Computed values

We ran HSE12s on Cr₃N (P6₃22) and found that its calculated bandgap energy is 0.00 eV.